Computed values

- Mn$_4$PdFe in Amm2: MACE-MPA-0 (machine-learned potential) incompressibility 105 GPa
- NbSe3Sr in Pm-3m, cubic: BLYP incompressibility 61 GPa
- Ba$_4$PtAu in C2/m: r2SCAN incompressibility 14 GPa
- SrPtSn2Ge in I4mm, on the lattice of SrNiSn2Ge: r2SCAN incompressibility 103 GPa